1. MgPt2B in P6222: r²SCAN mean atomic volume 14.9 Å³/atom
2. monoclinic Cs₂LiMnCl₆ in #12: r2SCAN+U+rVV10 shifted to the HSE06 gap 589 nm refractive index along an indicatrix axis inclined at 11° to a 1.48, refractive index at 589 nm for light polarized along b 1.77, index of refraction at 589 nm for light polarized 12° from the c-axis 1.90
3. orthorhombic La₂NiRh in #38: r²SCAN ε′(633 nm) 1.1, imaginary part of the dielectric function at 633 nm 27
4. trigonal CsKTcI₆ in #149: r2SCAN+rVV10 effective mass of electrons in the (001) plane 13 m_e, electron effective mass along c 21 m_e
5. Sc2Rh5SnSi2 in P4/mbm: r²SCAN worst-axis ρ_0λ 52.8 ×10⁻¹⁶ Ω m²
6. tetragonal CaNi₄Si₂ in #136: r²SCAN distance between the nearest nickel and silicon atoms 2.31 Å, distance between the nearest calcium and silicon atoms 2.78 Å
7. tetragonal Ni₆RhPd in #123: r²SCAN local magnetic moment on Rh 0.89 Bohr magnetons, local magnetic moment on Pd 0.26 Bohr magnetons
8. orthorhombic KCdF₃: r²SCAN electron effective mass 0.50 m_e